Calculated properties

PET-OMat-S (machine-learned potential) gives Hg6PbZnSe8 (#6) a lowest optical phonon at the zone centre (negative if imaginary) of 17.12 cm⁻¹.
DFT (PBEsol) predicts that SnCr8 (#139) has a density of states within about 0.2 eV of the Fermi level of 1.332 states/eV per atom.
r2SCAN+rVV10 predicts that 2H-tungsten(IV) telluride (at 4 GPa) has a median energy of the optical transitions of 3.632 eV.
HSE06 hybrid DFT predicts that K4Na2SbBi (P-6m2) (-1.2% uniaxial strain along [1-100]) has a volume of 38.5 Å³ per atom.
PET-OMat-S+D3(BJ) (machine-learned potential) gives RbVBr6 (F-43m) a volume of 33.4 Å³ per atom.
r2SCANh predicts that C10H10Cl2CdN6O2 (#2) (under biaxial strain of +2.4% in the (001) plane, other dimensions fixed) has a computed band gap of 3.69 eV.
HSE06 hybrid DFT gives ZnPb4S4Se (R3m) a computed band gap of 1.00 eV.
r2SCAN meta-GGA gives IrFe2 (#12) a density of states within about 0.2 eV of the Fermi level of 0.693 states/eV per atom, a spin polarisation near the Fermi level of -25.51 % and a largest spin moment on one atom of 2.997 μB.